DFT results

Task: estimate the r²SCAN+rVV10 result for tris(cyclopentadienyl)lanthanum adsorbed on a full inhibitor layer of butanethiol (bound by BuSH → C4H9S* + ½ H2; 6.1 per nm²) on clean W(110) surface (1.48 nm² cell).
Answer: shortest La–H distance between the molecule and an inhibitor (La in the molecule, H in the inhibitor) 2.81 Å, precursor La height above the top non-hydrogen atom of the undisturbed layer 3.4 Å and sum of the Bader net atomic charges over the adsorbed molecule 0.00 e